DFT results

Li2Hg2PSb (R3m), -1.5% uniaxial strain along [1-100], other dimensions held by OFR2 -> electronic density of states near the Fermi level (within about 0.2 eV) 0.080 states/eV per atom
ZrTaNb (P3m1, No. 156) by TASK -> electronic density of states near the Fermi level (within about 0.2 eV) 1.193 states/eV per atom, mean magnitude of the group velocity on the Fermi surface 3.277 10⁵ m/s
HfTi<sub>2</sub>Au (P4/mmm, No. 123), constrained to the HfZr<sub>2</sub>Au lattice by r²SCAN+SOC -> electronic density of states near the Fermi level (within about 0.2 eV) 1.110 states/eV per atom, mean magnitude of the group velocity on the Fermi surface 1.776 10⁵ m/s
TaRuNiCu (Pmmm, No. 47), -2.4% (001) biaxial strain by DFT-HSE06 -> electronic density of states near the Fermi level (within about 0.2 eV) 0.111 states/eV per atom, E<sub>strained</sub> − E<sub>unstrained</sub> 22.95 meV per atom, average in-plane stress (tensile positive) -12.06 GPa
TiAu<sub>4</sub>Al (Cmmm, No. 65) by DFT-PBEsol -> electronic density of states near the Fermi level (within about 0.2 eV) 0.288 states/eV per atom, polycrystalline shear modulus in the Voigt-Reuss-Hill approximation 48.32 GPa, Hill-averaged Young's modulus 132.4 GPa, ν<sub>H</sub> 0.370, polycrystalline P-wave velocity 3.997 km s⁻¹, transverse acoustic velocity v<sub>T</sub> in polycrystalline form 1.813 km s⁻¹
Fe2AlSi (P4/mmm) by DFT (LDA) -> electronic density of states near the Fermi level (within about 0.2 eV) 0.852 states/eV per atom, mean magnitude of the group velocity on the Fermi surface 2.881 10⁵ m/s, polycrystalline shear modulus in the Voigt-Reuss-Hill approximation 143.4 GPa, Hill-averaged Young's modulus 358.9 GPa, elastic constant C<sub>11</sub> 402.7 GPa, elastic constant C<sub>12</sub> 166.6 GPa
CdRhNiTl (F-43m, No. 216) by HISS -> electronic density of states near the Fermi level (within about 0.2 eV) 0.447 states/eV per atom, mean magnitude of the group velocity on the Fermi surface 6.197 10⁵ m/s, elastic constant C<sub>11</sub> 106.8 GPa, elastic constant C<sub>12</sub> 164.5 GPa, elastic constant C<sub>44</sub> 71.75 GPa
CdPb4S2Se3 (Imm2), on the lattice of CdHg4S2Se3 by r²SCAN+SOC -> electronic density of states near the Fermi level (within about 0.2 eV) 0.069 states/eV per atom
ZrNiCuAl (F-43m, No. 216) by DFT-r2SCAN -> electronic density of states near the Fermi level (within about 0.2 eV) 0.421 states/eV per atom, mean magnitude of the group velocity on the Fermi surface 3.895 10⁵ m/s, intraband plasma frequency ω<sub>p</sub> (isotropic average) 3.466 eV, directionally averaged resistivity–mean free path product 17.46 10⁻¹⁶ Ω m²
YPdZnGe<sub>2</sub> (I-4m2, No. 119) by DFT-PBEsol -> electronic density of states near the Fermi level (within about 0.2 eV) 0.202 states/eV per atom, polycrystalline shear modulus in the Voigt-Reuss-Hill approximation 52.36 GPa, Hill-averaged Young's modulus 135.8 GPa, elastic constant C<sub>11</sub> 172.5 GPa, elastic constant C<sub>12</sub> 65.66 GPa, elastic constant C<sub>13</sub> 84.82 GPa
Ti<sub>6</sub>CoSe<sub>2</sub> (P-62m, No. 189) by mBEEF -> electronic density of states near the Fermi level (within about 0.2 eV) 0.646 states/eV per atom
Ti<sub>2</sub>CuAl (Pmmm, No. 47) by DFT (LDA) -> electronic density of states near the Fermi level (within about 0.2 eV) 0.898 states/eV per atom, mean magnitude of the group velocity on the Fermi surface 3.398 10⁵ m/s
WCu<sub>2</sub>Ag (P4/mmm, No. 123), constrained to the WPd<sub>2</sub>Ag lattice by r²SCAN+SOC -> electronic density of states near the Fermi level (within about 0.2 eV) 0.529 states/eV per atom, mean magnitude of the group velocity on the Fermi surface 4.427 10⁵ m/s
HfZr<sub>3</sub>Cu<sub>2</sub> (P4mm, No. 99) by DFT-HSE06 -> electronic density of states near the Fermi level (within about 0.2 eV) 0.445 states/eV per atom
Ti<sub>2</sub>NbAl<sub>3</sub> (P-3m1, No. 164) by LDA+SOC -> electronic density of states near the Fermi level (within about 0.2 eV) 0.680 states/eV per atom
Ni<sub>3</sub>Cu (P4/mmm, No. 123) by vdW-DF -> electronic density of states near the Fermi level (within about 0.2 eV) 1.290 states/eV per atom, mean magnitude of the group velocity on the Fermi surface 2.344 10⁵ m/s, spin polarization near the Fermi level -72.24 %, highest spin magnetic moment among all atomic sites 0.606 Bohr magnetons
MnAl (manganese aluminum) (Pm-3m, No. 221), +1.6% biaxial strain parallel to (110), zero out-of-plane strain by DFT-PBEsol -> electronic density of states near the Fermi level (within about 0.2 eV) 1.075 states/eV per atom, mean magnitude of the group velocity on the Fermi surface 2.508 10⁵ m/s, spin polarization near the Fermi level -81.49 %, highest spin magnetic moment among all atomic sites 1.862 Bohr magnetons, E<sub>strained</sub> − E<sub>unstrained</sub> 7.198 meV per atom, average in-plane stress (tensile positive) 5.645 GPa; vs observed: unstrained MnAl (τ, P4/mmm): ordered moment 1.94 μB (for Mn)
SrMg<sub>2</sub>PtGe (I4mm, No. 107) by DFT-PBEsol -> electronic density of states near the Fermi level (within about 0.2 eV) 0.460 states/eV per atom, polycrystalline shear modulus in the Voigt-Reuss-Hill approximation 26.91 GPa, Hill-averaged Young's modulus 70.43 GPa, elastic constant C<sub>11</sub> 95.35 GPa, elastic constant C<sub>12</sub> 29.97 GPa, elastic constant C<sub>13</sub> 50.82 GPa
SrAu<sub>5</sub> (F-43m, No. 216) by mBEEF (remark: doubtful) -> electronic density of states near the Fermi level (within about 0.2 eV) 0.326 states/eV per atom
GdFe2Si2 (I4/mmm), on the lattice of LaFe2Si2 by DFT-PBEsol -> electronic density of states near the Fermi level (within about 0.2 eV) 0.957 states/eV per atom, spin polarization near the Fermi level 7.13 %, highest spin magnetic moment among all atomic sites 6.988 Bohr magnetons
LaGe<sub>5</sub> (Immm, No. 71), +0.75% (100) biaxial strain by DFT-PBEsol -> electronic density of states near the Fermi level (within about 0.2 eV) 0.434 states/eV per atom, E<sub>strained</sub> − E<sub>unstrained</sub> 0.981 meV per atom, average in-plane stress (tensile positive) 1.015 GPa
Mo<sub>2</sub>GaC MAX phase (P6<sub>3</sub>/mmc, No. 194), +2% uniaxial deformation along [1-100] by DFT-r2SCAN -> electronic density of states near the Fermi level (within about 0.2 eV) 0.546 states/eV per atom, E<sub>strained</sub> − E<sub>unstrained</sub> 3.299 meV per atom, uniaxial stress σ (positive in tension) 3.964 GPa
Co<sub>3</sub>NiMn<sub>4</sub> (Im-3m, No. 229) by r²SCAN+rVV10 -> electronic density of states near the Fermi level (within about 0.2 eV) 0.614 states/eV per atom, spin polarization near the Fermi level 83.57 %, highest spin magnetic moment among all atomic sites 3.269 Bohr magnetons
Mn<sub>7</sub>Al<sub>2</sub> (P-3m1, No. 164) by HSE03 -> electronic density of states near the Fermi level (within about 0.2 eV) 0.430 states/eV per atom, spin polarization near the Fermi level -45.31 %, highest spin magnetic moment among all atomic sites 4.378 Bohr magnetons
CGe2Si2 (R3m) by DFT-PBEsol -> electronic density of states near the Fermi level (within about 0.2 eV) 0.168 states/eV per atom
Hf<sub>3</sub>SSe<sub>4</sub>Te (P3m1, No. 156) by LDA+SOC -> electronic density of states near the Fermi level (within about 0.2 eV) 0.188 states/eV per atom
Sr2RuGa (R3m) by r²SCAN+SOC -> electronic density of states near the Fermi level (within about 0.2 eV) 0.813 states/eV per atom
Sc<sub>2</sub>Pd<sub>3</sub>In<sub>2</sub> (R-3m, No. 166) by DFT (LDA) -> electronic density of states near the Fermi level (within about 0.2 eV) 0.431 states/eV per atom
L12 TaRh3 (Pm-3m), -1.2% uniaxial strain along [001] by DFT-r2SCAN -> electronic density of states near the Fermi level (within about 0.2 eV) 0.485 states/eV per atom, mean magnitude of the group velocity on the Fermi surface 5.622 10⁵ m/s, E<sub>strained</sub> − E<sub>unstrained</sub> 2.166 meV per atom, uniaxial stress σ (positive in tension) -4.012 GPa
ScZrRuRh (F-43m, No. 216) by WC -> electronic density of states near the Fermi level (within about 0.2 eV) 0.376 states/eV per atom, mean magnitude of the group velocity on the Fermi surface 3.954 10⁵ m/s
Pd2AuAl (P4/mmm) by DFT-r2SCAN -> electronic density of states near the Fermi level (within about 0.2 eV) 0.289 states/eV per atom, mean magnitude of the group velocity on the Fermi surface 8.410 10⁵ m/s, polycrystalline shear modulus in the Voigt-Reuss-Hill approximation 48.93 GPa, Hill-averaged Young's modulus 133.7 GPa, elastic constant C<sub>11</sub> 220.3 GPa, elastic constant C<sub>12</sub> 130.7 GPa
Nb<sub>2</sub>W<sub>2</sub>VC<sub>5</sub> (P3m1, No. 156) by OFR2 -> electronic density of states near the Fermi level (within about 0.2 eV) 0.595 states/eV per atom